CdInSbTe(0001) surface in R3m; r2SCAN+rVV10; E_surf: 0.3 J m-2
Ti₄In₃B₂ (titanium indium boride) in Pm; r2SCAN; formation energy from the elements: -0.5 eV/atom